First-principles data

Compound  Symmetry  Functional  Shortest distance from Bi to its first shell of neighbours [Å]  Longest distance from Bi to its first shell of neighbours [Å]
Bi2Sb2Se3Te3  Cm  PBE+D3(BJ)  2.861  3.249
monoclinic CuAuBi2S4  Pm  GGA-PBEsol  2.742  3.410
monoclinic VBiS4  P2/m  PBE+D3(BJ)  2.719  2.721
Bi3SbTe6  Pm  PBE+D3(BJ)  3.044  3.246
monoclinic BiSb3Te6  Cm  PBE+D3(BJ)  3.069  3.204
monoclinic Bi2Sb2S3Te3  Cm  PBE+D3(BJ)  2.742  3.209